DFT results

[Ti(C6H4O2)2(OH)2]2- (solvent: water), octahedral, singlet, ligand bound by 4 phenolic O; ligand, in any protonation state: catecholate by B3LYP-D4/C-PCM with 12 explicit outer waters => average titanium–phenolic O bond length 1.996 angstrom, ⟨r(Ti–OOH)⟩ 1.926 angstrom, count of donated hydrogen bonds to outer-sphere water 0.00, H-bond count with outer waters (solute as acceptor) 9
[TiO(C9H6NO)(OH)3]2- (solvent: water), octahedral, singlet, ligand bound by 1 phenolic O and 1 ring N; ligand, in any protonation state: 8-hydroxyquinolinate by B3LYP-D4/C-PCM with 12 explicit outer waters => average titanium–phenolic O bond length 2.242 angstrom, mean titanium–ring nitrogen bond length 2.264 angstrom, average Ti–O(oxo) bond length 1.710 angstrom, ⟨r(Ti–OOH)⟩ 1.978 angstrom, count of donated hydrogen bonds to outer-sphere water 1, H-bond count with outer waters (solute as acceptor) 9